DFT results

compound & space group & case & functional & remark & result \\
\hline
TiCoCuZn & F-43m & - & DFT-HSE06 & - & lowest Γ-point phonon frequency excluding acoustic modes (imaginary reported as negative) 175.7 cm-1 \\
tetragonal Ti2VSi2 & P4/mbm & - & DFT-PBEsol & - & electronic density of states near the Fermi level (within about 0.2 eV) 0.546 states/eV per atom \\
hexagonal Ru9Pt & P-6m2 & - & SevenNet-0 (machine-learned potential) & - & lowest Γ-point phonon frequency excluding acoustic modes (imaginary reported as negative) 23.82 cm-1 \\
SrAgZn & P-62m & - & vdW-DF2 & doubtful: it relaxed to a cell whose proportions differ from the given one's by over 8% & E_form -0.4 eV atom⁻¹ \\
trigonal TaMo2O8 & P-3m1 & - & DFT (LDA) & - & electronic density of states near the Fermi level (within about 0.4 eV) 0.279 states/eV per atom \\
triclinic C3H6N8 & P-1 & - & rVV10 & doubtful & direction-averaged hole mass mh (harmonic mean) 2.623 mₑ \\
tetragonal ordered Si0.3Ge0.7 & I-4m2 & - & r2SCAN+rVV10 & doubtful: it includes the strain energy of another functional's geometry & E_form 0.0 eV atom⁻¹ \\
hexagonal Ca3PdGa3Ge2 & P-62m & +3% biaxial strain in the (0001) plane & DFT (LDA) & - & calculated electronic band gap 0.0 eV \\
MnP-type ZrTe & Pnma & at 3 GPa & HSE12s & - & electronic density of states near the Fermi level (within about 0.2 eV) 0.314 states/eV per atom \\
tetragonal CoAu4Mg3 & I4/mmm & - & DFT-PBEsol & - & electronic density of states near the Fermi level (within about 0.2 eV) 0.658 states/eV per atom; spin polarization near the Fermi level -55.35 %; max. atomic spin moment ms 1.591 Bohr magnetons \\
triclinic C10H10Br2CdN6O2 & P-1 & - & vdW-DF2 & doubtful & direction-averaged hole mass mh (harmonic mean) 1.211 mₑ \\
trigonal HfPtS3Te & P3m1 & +4.5% uniaxial strain along [0001], other dimensions held & TPSS & - & average electron effective mass 0.65 mₑ \\
rhombohedral Pd3Cu2In2 & R-3m & -0.5% biaxial strain in the (0001) plane & DFT-PBEsol & - & electronic density of states near the Fermi level (within about 0.2 eV) 0.356 states/eV per atom; E(ε) − E(0) 0.724 meV atom⁻¹; ⟨σ∥⟩ (tension positive) -1.520 GPa \\
Cu2As2O2SSe & P4mm & - & DFT (LDA) & - & cell volume per atom 14 Å3/atom \\
cubic LiAu2 & Fd-3m & - & SevenNet-0 (machine-learned potential) & without LO-TO splitting & highest-frequency Γ mode without LO–TO splitting 232 cm-1 \\
tetragonal C2HgN2 & I-42d & at 2 GPa & HSE06+D3 & - & average electron effective mass 1.47 mₑ \\